First-principles data

Compound & Symmetry & Functional & Result \\
\hline
MgPt5Sb & P4/mmm & r²SCAN & ρλ product along the least favorable axis 17.8 ×10⁻¹⁶ Ω m² \\
Y8PdAg2 & C2/m & r²SCAN & ρλ product along the least favorable axis 38.0 ×10⁻¹⁶ Ω m²; current spin polarization 20 % \\